First-principles data

r2SCAN+rVV10 predicts that Pd2CuAg (space group R-3m) has a shear modulus of 57 GPa and an E-modulus of 154 GPa.

GGA-PBEsol predicts that CaLaGe3 (space group Cmcm) has a shear modulus of 27 GPa and an E-modulus of 71 GPa.

r2SCAN+U+rVV10 predicts that KNiVS4 (space group P4_2/mnm, no. 136) has a shear modulus of 9 GPa and an E-modulus of 24 GPa.

r2SCAN+U predicts that Ge2V2O7 (space group C2/c, no. 15) has a shear modulus of 44 GPa and an E-modulus of 116 GPa.

GGA-PBEsol predicts that Sc4Ti3WN8 (space group R-3m) has a shear modulus of 184 GPa and an E-modulus of 450 GPa.

r²SCAN predicts that CuPd7S8 (space group P-4, no. 81) has a shear modulus of 34 GPa and an E-modulus of 93 GPa.

r²SCAN gives Ti8C7 (space group P-1, no. 2) a shear modulus of 181 GPa and an E-modulus of 428 GPa.

r²SCAN predicts that NiAs-type NbS (space group P63/mmc) has a shear modulus of 104 GPa and an E-modulus of 263 GPa.

r2SCAN+U gives FeTi3TaO10 (space group P4_2nm, no. 102) a shear modulus of 110 GPa and an E-modulus of 285 GPa.

r²SCAN predicts that Fe2P (space group P-62m) has a shear modulus of 117 GPa and an E-modulus of 299 GPa.

GGA-PBEsol predicts that PtAlSn (space group F-43m, no. 216) has a shear modulus of 35 GPa and an E-modulus of 97 GPa.

r2SCAN+rVV10 predicts that MgCd4Be3Te8 (space group P-4, no. 81) has a shear modulus of 20 GPa and an E-modulus of 54 GPa.

r2SCAN+rVV10 predicts that KBe6I13 (space group R-3, no. 148) has a shear modulus of 11 GPa and an E-modulus of 28 GPa.

r²SCAN gives Zr5As4 (space group P6_3/mcm, no. 193) a shear modulus of 64 GPa and an E-modulus of 166 GPa.

r2SCAN+rVV10 predicts that Rb2CeS3 (space group C2/m, no. 12) has a shear modulus of 18 GPa and an E-modulus of 47 GPa.

r2SCAN+rVV10 predicts that CsZn4Al5Te12 (space group P1, no. 1) has a shear modulus of 19 GPa and an E-modulus of 47 GPa.

r2SCAN+rVV10 predicts that CsNdS2 (space group R-3m) has a shear modulus of 26 GPa and an E-modulus of 65 GPa.

r²SCAN gives Li2Sr4(O2)5 (space group P21/c) a shear modulus of 27 GPa and an E-modulus of 71 GPa.

r2SCAN+rVV10 gives Be7H4Te5 (space group P1, no. 1) a shear modulus of 38 GPa and an E-modulus of 91 GPa.

r2SCAN+U gives Ba2Sr2BiNi8V7O32 (space group P1, no. 1) a shear modulus of 50 GPa and an E-modulus of 128 GPa.

r2SCAN+rVV10 predicts that RbSnGeSiP3 (space group C2/m, no. 12) has a shear modulus of 15 GPa and an E-modulus of 37 GPa.

r²SCAN gives Mg7MnScGa8Al7O32 (space group P1, no. 1) a shear modulus of 106 GPa and an E-modulus of 270 GPa.

r²SCAN gives BaSnTeO6 (space group P312) a shear modulus of 41 GPa and an E-modulus of 108 GPa.

r²SCAN predicts that Na9Ir8O24 (space group R-3) has a shear modulus of 36 GPa and an E-modulus of 95 GPa.